DFT results

crystal; symmetry; theory; remark; energy of formation [eV/atom]
BaPbGe2O6; Fm-3m; DFT-PBEsol; -; -1.82
La3AsS2; Immm; DFT-r2SCAN; -; -2.28
HfZrVN3; P3m1; mBEEF; "not the ground state; doubtful"; -1.54
Ca2AuB; R3m; rev-vdW-DF2; doubtful: it includes the strain energy of another functional's geometry; -0.14